r²SCAN+rVV10 shifted to the HSE06 gap gives monoclinic NaCuInCl$_{6}$ (C2, No. 5) a principal refractive index at 589 nm (42° from a) of 1.73, a RI at 589 nm (46° from the c axis) of 1.85 and a refractive index along the b axis at 589 nm of 1.88.
r²SCAN shifted to the HSE06 gap gives trigonal Sr$_{3}$Ga$_{2}$HfO$_{8}$ (P$\bar{3}$m1, No. 164) a n$_{⊥c}$ (λ = 589 nm) of 1.86 and an index of refraction along c at a wavelength of 589 nm of 1.93.
r²SCAN+rVV10 shifted to the HSE06 gap gives triclinic Rb$_{8}$CmO$_{6}$ (P$\bar{1}$, No. 2) a refractive index at 589 nm for light polarized at 46° to b of 1.89, a refractive index at 589 nm for light polarized at 58° to b of 1.94 and a principal refractive index at 589 nm (27° from a) of 2.08.
r²SCAN shifted to the HSE06 gap gives monoclinic NaRuO$_{2}$F$_{2}$ (P2$_{1}$/c, No. 14) a refractive index at 589 nm normal to the bc plane of 2.55, a refractive index along the b axis at 589 nm of 3.62 and an index of refraction along c at a wavelength of 589 nm of 5.46.
r²SCAN shifted to the HSE06 gap predicts that tetragonal Rb$_{3}$Np$_{2}$O$_{5}$F$_{2}$ (I4/mmm, No. 139) has a n$_{⊥c}$ (λ = 589 nm) of 2.08 and an index of refraction along c at a wavelength of 589 nm of 1.83.
r²SCAN+rVV10 shifted to the HSE06 gap gives triclinic NaEu(C$_{2}$O$_{4}$)(SO$_{3}$)·3H$_{2}$O (P$\bar{1}$, No. 2) a RI at 589 nm (30° from the c axis) of 1.81, a principal refractive index at 589 nm (55° from a) of 1.88 and a principal refractive index at 589 nm (35° from a) of 2.34.
r²SCAN shifted to the HSE06 gap gives SrRu(BO3)2 (R-3) a n$_{⊥c}$ (λ = 589 nm) of 2.27 and an index of refraction along c at a wavelength of 589 nm of 1.96.
r²SCAN shifted to the HSE06 gap predicts that K2Pd(SO4)2 (P-1) has a RI at 589 nm (22° from the c axis) of 1.54, a refractive index at 589 nm for light polarized at 27° to b of 1.68 and a principal refractive index at 589 nm (22° from a) of 1.72.
r²SCAN+rVV10 shifted to the HSE06 gap predicts that tetragonal KAuTe$_{2}$ (P4/mbm, No. 127) has a n$_{⊥c}$ (λ = 589 nm) of 3.57 and an index of refraction along c at a wavelength of 589 nm of 5.48.
r²SCAN shifted to the HSE06 gap gives triclinic ZnSnP$_{2}$O$_{7}$ (P$\bar{1}$, No. 2) a refractive index at 589 nm for light polarized at 52° to b of 1.74, a refractive index at 589 nm for light polarized at 46° to b of 1.76 and a principal refractive index at 589 nm (28° from a) of 1.80.
r²SCAN shifted to the HSE06 gap gives trigonal AgCdGaF$_{6}$ (P$\bar{3}$1c, No. 163) a n$_{⊥c}$ (λ = 589 nm) of 1.54 and an index of refraction along c at a wavelength of 589 nm of 1.52.
r²SCAN+U shifted to the HSE06 gap predicts that triclinic Cr$_{3}$W(PO$_{4}$)$_{6}$ (P1, No. 1) has a principal refractive index at 589 nm (29° from a) of 2.65, a RI at 589 nm (11° from the c axis) of 2.79 and a refractive index at 589 nm for light polarized at 52° to b of 2.86.